DFT results

formula, space group, system, theory, remark, result
Hf3TaSSe7, -, sheet, revPBE, doubtful, N(E) within ~0.4 eV of EF 0.305 states/eV per atom
HfZrC2, "R-3m, No. 166", "oxygen-on-carbon substitution, site fraction 1/14", AM05, -, N(E) within ~0.4 eV of EF 0.159 states/eV per atom
FeNi4, "I4/m, No. 87", "neutral nickel vacancy, 30-atom supercell", GGA-PBE, -, N(E) within ~0.4 eV of EF 1.163 states/eV per atom; spin polarization near EF -60.73 %; cell spin magnetic moment 31.1 Bohr magnetons; maximum local spin moment 2.851 Bohr magnetons
Li2Si, "R-3m, No. 166", -, WC, -, N(E) within ~0.4 eV of EF 0.183 states/eV per atom
WSiC2, "P63mc, No. 186", -, r2SCAN+rVV10, -, N(E) within ~0.4 eV of EF 0.370 states/eV per atom
FeCoNi6, P4/mmm, "neutral Co-on-Ni antisite (next to 4 Fe and 8 Ni), 32-atom cell", GGA-PBEsol, -, N(E) within ~0.4 eV of EF 1.131 states/eV per atom; spin polarization near EF -66.74 %; cell spin magnetic moment 34.68 Bohr magnetons; maximum local spin moment 2.773 Bohr magnetons
ZrMoS4, "P-6m2, No. 187", "arsenic-on-sulfur substitution (next to 3 Zr), 25% As-doped", r2SCAN+rVV10, -, N(E) within ~0.4 eV of EF 0.255 states/eV per atom
Hf4CN3, "Pm-3m, No. 221", -, GGA-PBEsol, -, N(E) within ~0.4 eV of EF 0.282 states/eV per atom